[r²SCAN+rVV10] zinc blende GaN co-doped with 8.33% Zn and 8.33% Ge on the cation sites, stress-free, Ga40Zn4Ge4N48 SQS supercell, one configuration (remark: not checked against measurements): relative energy (wurtzite phase = 0) = -7.4 meV per formula unit
[ωB97X-D3(BJ)] the reactant complex of the gas-phase protolysis MoH2(EtCp)2 + CH3OH → MoH(CH3O)(EtCp)2 + H2, singlet: S_rel (298 K, 1 bar, separated reactants as zero) = -152.0 J/(mol K), overall charge on the first reactant's atoms by Hirshfeld (stockholder) partitioning = 0.07 e
[PBEsol on HSE06 geometries] monoclinic hafnium oxide, La_Hf–Ta_Hf center, charge -1, spin 1/2, about C1 symmetry, nucleus: Hf with 7 O at 2.04 to 2.24 Å, 3.5 Å from the atom with the most spin (remark: hardly checked against measurements for such a metal; the isotropic part lacks core polarization): ¹⁷⁷Hf isotropic hyperfine parameter a_iso = 4.38 MHz, ¹⁷⁷Hf dipolar HFC A_dip (A∥ = A_iso + 2A_dip) = -0.22 MHz
[PBEsol] Be-Ge co-doped h-BN-like GaN (16.7% Be, 16.7% Ge of cation sites), constrained to be planar, stress-free, Ga32Be8Ge8N48 SQS supercell, one configuration (remark: not checked against measurements): lattice parameter a = 3.213 Å, lattice constant c = 4.787 Å
[r²SCAN ΔSCF on r²SCAN+rVV10 geometries] β-Si3N4(0001) termination carrying 6.0 NH2 + 6.0 NH per nm², N atom (in a molecule with no bond to the surface; bonded to 2 C and Sn; accepting an H bond from N; one of 4 alike) of intact adsorbed Sn(NMe2)4, surface coverage 0.67 nm⁻² (remark: not checked against measurements): N 1s XPS peak shift in binding energy, referenced to the N site bonded to 2 C and Sn in the gas-phase TDMASn precursor = -0.45 eV, ΔBE_initial(N 1s) vs. N bonded to 2 C and Sn in Sn(NMe2)4(g) = 0.29 eV, final-state (screening) part of the N 1s shift relative to N bonded to 2 C and Sn in gaseous Sn(NMe2)4 = -0.74 eV
[HSE06 on r²SCAN geometries] amorphous gallium zinc oxide with an atomic Ga:Zn ratio of 2:1, O atom (bonded to 3 Ga; 3.10 Å from the defect) at an O vacancy with one H 2.6 Å away (charge -1; as H on metal; the missing O was bonded to 3 Ga; the metals nearest to the vacant site are Ga at 1.4 Å, Ga at 1.6 Å, Ga at 2.2 Å, Ga at 3.4 Å and Zn at 3.4 Å) (remark: such values missed their lab check; a learned potential made the glass; metals trap two of the electrons): ¹⁷O NMR quadrupolar coupling parameter C_Q = 6.22 MHz
[r2SCAN] hexagonal tungsten carbide (P-6m2, No. 187), Bi diffusion by exchange with a vacancy, on the C sublattice, in a pair with one C vacancy (remark: this method missed its lab check): Q at fixed vacancy concentration = 3.98 eV
[HSE06 on r²SCAN geometries] Cu-doped ZnSe (F-43m, 6.25% of Zn sites substituted, 1.4×10²¹ cm⁻³), periodically doped with neutral impurities, r2SCAN cell parameters from before doping, excluding SOC (remark: not checked against measurements): theoretical undoped band-gap energy Eg0 = 2.377 eV
[r²SCAN on r²SCAN+rVV10 geometries] fluorine-terminated (101) surface of α-cristobalite SiO2 with 4.9 F atoms/nm², surface Si atom (bonded to 3 O and F, and to N of the adsorbate; 1.1 Å below the adsorbate-free surface's top heavy atom) beside intact adsorbed Hf(NEtMe)4, surface coverage 0.61 nm⁻²: net Bader charge of the silicon atom in the ground state = 3.21 e, Bader charge on Si in the core-hole state, including the charge of the hole = 3.29 e
[RPBE ΔSCF on r²SCAN+rVV10 geometries] bare Co(0001) slab, C atom (bonded to 3 H and N; one of 3 alike) of intact adsorbed NMe3, surface coverage 1.19 nm⁻² (remark: not checked against measurements): core-level C 1s binding-energy shift (relative to C bonded to 3 H and N in gaseous NMe3, after adding the adsorbate-free surface's work function) = -0.82 eV
[r²SCAN + T-matrix and Boltzmann transport] BN (F-43m), interstitial Fe, charge +1, 1 unpaired electron, no free-carrier scattering, 1e20 defects/cm³ (remark: this method missed its lab check on dopants that give free carriers; the defect's scattering is probably a little low; leaves out scattering by the defect's spin or reorientation; rough, as an atom is too loosely held to be harmonic): average rate of phonon scattering by defects at 3 THz from bond-stiffness changes alone = 700 ns⁻¹, average rate of phonon scattering by defects at 4 THz from bond-stiffness changes alone = 69 ns⁻¹, average rate of phonon scattering by defects at 6 THz from bond-stiffness changes alone = 380 ns⁻¹, average rate of phonon scattering by defects at 8 THz from bond-stiffness changes alone = 360 ns⁻¹, average rate of phonon scattering by defects at 12 THz from bond-stiffness changes alone = 280 ns⁻¹, average rate of phonon scattering by defects at 16 THz from bond-stiffness changes alone = 180 ns⁻¹
[rev-vdW-DF2] the reaction CH3* → CH2* + H* on Al-terminated Ni2Al3(10-11) (remark: this method missed its lab check): Ea from the adsorbed reactant = 1.44 eV
[r²SCAN+rVV10//rev-vdW-DF2] the reaction Al(MeCp)I* → Al(MeCp)* + I* on Al-terminated D023-ZrAl3(110) (remark: the same calculation in rev-vdW-DF2 missed its lab check; no saddle was found on the path): peak energy of the proposed reaction pathway with respect to the adsorbed reactant = 0.00 eV
[ωB97M-V/SMD//B3LYP-D4] first intermediate in the aqueous cleavage of the Ge-Ge bond of Ge(GeH3)(OH)2-GeH3 (a cluster model of germanium) by HF, 4 further explicit waters, etchant at 1 mol/L, associative path; at this point: adduct: Ge–Ge(leaving group) Wiberg bond index = 0.93, IAO net charge q(Ge) of the central atom = 0.94 e, IAO charge on the leaving Ge = 0.25 e, WBI(Ge–F, new bond) = 0.29
[r²SCAN+rVV10] an α-In2Se3-type monolayer of Al2SeTe2 (Se-Al-Te-Al-Te from the bottom), the polar form is the one with its fourfold metal below, in the reversed form with its fourfold metal above, on the polar form's lattice (remark: not checked against measurements): Al–Se bond length at 6-coordinated Al = 2.56 Å, Al–Te bond length at 6-coordinated Al = 2.87 Å, shortest Al–Te bond length for 4-coordinate Al = 2.53 Å, longest Al–Te bond length (4-fold coordinated Al) = 2.63 Å
[r²SCAN on HSE06 geometries] cubic carbon (Fd-3m, No. 227), Zr_C center, charge +1, spin 1/2, about Cs symmetry, nucleus: C with 4 C at 1.51 to 1.55 Å, 2.21 Å from the atom with the most spin, mean of 2 alike: integrated spin magnetization in the atom's Voronoi volume = 0.033 electrons